OH- and H-passivated Ge(100)-2×1 (one of each per dimer, OH lining one side of the row and H the other), surface Ge atom (bonded to 3 Ge, and to C of the adsorbate; 1.5 Å below the adsorbate-free surface's top heavy atom) beside reacted ZnEt2 (split into C2H6OZn (with OH from the slab, on O) and C2H5 (on Ge)), adsorbate coverage of 0.78 per nm² / r2SCAN on r2SCAN+rVV10 geometries (remark: other products may be lower) / initial-state Bader charge of Ge (no core hole): 0.41 e / Bader charge on Ge in the core-hole state, including the charge of the hole: 0.06 e